Simulation summary

At the PBEsol on r2SCAN geometries level, the γ-line for a rigid shift of 1/2[1-10] on the (111) plane of lead monoselenide (PbSe) in #225 (remark: not checked against measurements; the crystal is soft or unstable, so it depends on the cell's height) shows a unstable stacking fault energy (also relaxed sideways) of 331 mJ/m².

According to ωB97M-V//r2SCAN+rVV10, H2 adsorbed on a full inhibitor layer of bis(dimethylamino)dimethylsilane (bound by SiMe2(NMe2)2 + H* → SiC4H12N* + C2H7N; 2.1 per nm²) on amorphous SiO2 film surface with an areal OH density of 4.1/nm² (1.45 nm² cell) (remark: r2SCAN+rVV10 missed its lab check on layers' densities and losses; one patch of a glass that a learned potential made; the slab has a lower form) has a molecular adsorption energy (negative if bound) of -0.10 eV.

At the scalar-relativistic CCSD(T) level, a neutral N atom interacting with a neutral Ta atom in vacuum (lowest electronic state found, relative to the separate atoms) (remark: not checked against measurements; less sure, as one determinant describes the pair poorly) shows an interaction energy (0.7 Å apart) of 234.8 eV.

At the r2SCAN+rVV10 level, Si(nPr)Cl3 adsorbed on hydroxylated α-Al2O3(0001), with 15.3 bridging OH per nm² (coverage 0.73 per nm², intact) shows a net Bader charge on the adsorbate of 0.01 e and a vacuum level shift on adsorption of 0.19 eV.

At the PBE0-D3(BJ) level, gaseous AsH2I shows a As-H distance (centre to ligand) of 1.521 Å, a As-I distance (centre to ligand) of 2.555 Å, an intrinsic atomic orbital charge on the central As of 0.16 e and a Bader charge on the central As of 0.76 e.

According to r2SCAN+rVV10, SrSnO3 in its perovskite form ((001) film at -1% biaxial strain, space group P21/m, pseudocubic axes a ≤ b) (remark: this method missed its lab check; r2SCAN+rVV10 missed a lab check of how strain shifts anatase's soft mode) has a soft-mode frequency along a of 153 cm-1, a soft-mode frequency along b of 152 cm-1, a soft-mode frequency along c of 153 cm-1, a soft-mode share of the ionic permittivity along a of 0.22, a soft-mode share of the ionic permittivity along b of 0.29 and a soft-mode share of the ionic permittivity along c of 0.11.

At the B3LYP-D4/C-PCM level, the first transition state in the aqueous cleavage of the Si-N bond of Si(OH)2F-NHSiH3 (a cluster model of silicon nitride) by water (3 further explicit waters, in pure water, associative path; at this point: Si-O forms) shows a Si-N distance (bond to the leaving group) of 1.714 Å, a magnitude of the imaginary frequency of 115 cm-1, a Si-O distance (forming bond) of 2.288 Å and an angle between the forming bond and the bond to the leaving group of 83 degrees.

According to RPBE//rev-vdW-DF2, the decomposition of adsorbed Al(CH3)2Cl to adsorbed Al(CH3)2 and adsorbed Cl on aluminum-terminated θ-CuAl2(001) with 21.9 preadsorbed copper atoms per square nanometer (1.46 nm² cell) (remark: the surface itself rearranges; the layer rearranges into a lower form than its reference; an adsorbed state may be short-lived; it may split as it lands; the layer has a lower arrangement that the search missed; the barrier may be too high, as the path starts above the reactants' lowest state; counts from the reactant's rearranged layer; the top may be too high, as its layer is in a higher form than the reactant's; the layer is metastable) has an activation barrier from the adsorbed reactant of 1.09 eV.